Simulation summary

| Crystal | Symmetry | Functional | Bandgap calculated with spin–orbit coupling (SOC) [eV] |
|---|---|---|---|
| SnNiTe4 | P2/m, #10 | DFT-HSE06 | 0.00 |
| Sn5Te7 | P-3m1, #164 | DFT-HSE06 | 0.00 |
| Ir3Ni2La | P6/mmm, #191 | DFT-r2SCAN | 0.00 |
| Bi2PtPdBa | P2_1/m, #11 | r2SCAN+rVV10 | 0.00 |